crystal, space group, method, result, observed
PbLa2SnO6, R3, LDA, ρ_calc 7.480 g/cc; mean nearest-neighbour distance 2.168 Å; lattice parameter a 5.970 Å; cell parameter along the c axis 15.10 Å; average nearest-neighbor distance at the 6-coordinate La site 2.430 Å, -
Ba2CuS3, P-6, PBEsol, ρ_calc 3.549 g/cc; mean nearest-neighbour distance 2.466 Å; lattice parameter a 7.095 Å; cell parameter along the c axis 4.662 Å; avg. 1NN shell distance (S site) 2.177 Å, -
HfNbW₂Si₄, "Pmm2, #25", r2SCAN, ρ_calc 9.870 g/cc; mean nearest-neighbour distance 2.574 Å; lattice parameter a 3.081 Å; b lattice parameter 7.729 Å; cell parameter along the c axis 5.309 Å; average nearest-neighbor distance at the 12-coordinate Nb site 2.883 Å, -
InGa₂ScN₄, "P-42m, #111", PBE, ρ_calc 5.484 g/cc; mean nearest-neighbour distance 2.030 Å; lattice parameter a 4.716 Å; cell parameter along the c axis 4.835 Å; average nearest-neighbor distance at the 4-coordinate Sc site 2.092 Å, -
LiNbO₂, "P-6m2, #187", PBE, ρ_calc 5.303 g/cc; mean nearest-neighbour distance 2.073 Å; lattice parameter a 2.898 Å; cell parameter along the c axis 22.71 Å, -
ScB5N6, P3m1, r2SCAN+D3(BJ), ρ_calc 2.416 g/cc; mean nearest-neighbour distance 1.546 Å; lattice parameter a 2.560 Å; cell parameter along the c axis 22.16 Å; average nearest-neighbor distance at the 3-coordinate Sc site 1.883 Å, -
NbAl, P-6m2, PBE, ρ_calc 5.739 g/cc; mean nearest-neighbour distance 2.873 Å; lattice parameter a 2.940 Å; cell parameter along the c axis 4.635 Å; average nearest-neighbor distance at the 12-coordinate Nb site 2.906 Å, -
Zr₂V₃N₅, "R-3m, #166", PBE, ρ_calc 6.670 g/cc; mean nearest-neighbour distance 2.143 Å; lattice parameter a 3.073 Å; cell parameter along the c axis 37.01 Å; average nearest-neighbor distance at the 6-coordinate V site 2.104 Å, -
FeTe, "P6₃/mmc, #194", r2SCAN, ρ_calc 7.634 g/cc; mean nearest-neighbour distance 2.657 Å; lattice parameter a 4.252 Å; cell parameter along the c axis 5.098 Å; average nearest-neighbor distance at the 8-coordinate Fe site 2.712 Å, "a = 3.8, c = 5.65 Å (NiAs type); FeTe (P4/nmm): density 6.8 g/cm³"
Sc₂Ga₂P₂SbAs, "Pmm2, #25", PBE, ρ_calc 3.835 g/cc; mean nearest-neighbour distance 2.510 Å; lattice parameter a 4.042 Å; b lattice parameter 4.242 Å; cell parameter along the c axis 12.32 Å; average nearest-neighbor distance at the 4-coordinate Sc site 2.656 Å, -
Ga₂AlP₃, "P6₃mc, #186", PBE, ρ_calc 3.439 g/cc; mean nearest-neighbour distance 2.382 Å; lattice parameter a 3.884 Å; cell parameter along the c axis 19.18 Å; average nearest-neighbor distance at the 4-coordinate P site 2.384 Å, -
In₂Ga₅P₂Sb₅, "Cm, #8", PBEsol, ρ_calc 5.405 g/cc; mean nearest-neighbour distance 2.535 Å; lattice parameter a 18.47 Å; b lattice parameter 4.265 Å; cell parameter along the c axis 10.47 Å; conventional unit cell angle β 111.5 degrees, -
ordered Co₂In₀.₅Al₀.₅, "P-6m2, #187", LDA, ρ_calc 8.734 g/cc; mean nearest-neighbour distance 2.359 Å; lattice parameter a 4.120 Å; cell parameter along the c axis 4.883 Å; average nearest-neighbor distance at the 11-coordinate Al site 2.536 Å, -
LiReSbBi, "I4/mmm, #139", PBEsol, ρ_calc 10.19 g/cc; mean nearest-neighbour distance 2.860 Å; lattice parameter a 4.057 Å; cell parameter along the c axis 20.75 Å; average nearest-neighbor distance at the 12-coordinate Li site 3.167 Å, -
CaMgCl4, P4/mmm, PBEsol, ρ_calc 2.539 g/cc; mean nearest-neighbour distance 2.773 Å; lattice parameter a 4.558 Å; cell parameter along the c axis 6.490 Å; average nearest-neighbor distance at the 10-coordinate Cl site 3.058 Å, -
PbZn₄Se₅, "Imm2, #44", LDA, ρ_calc 5.951 g/cc; mean nearest-neighbour distance 2.461 Å; lattice parameter a 3.996 Å; b lattice parameter 21.23 Å; cell parameter along the c axis 5.682 Å; average nearest-neighbor distance at the 4-coordinate Zn site 2.429 Å, -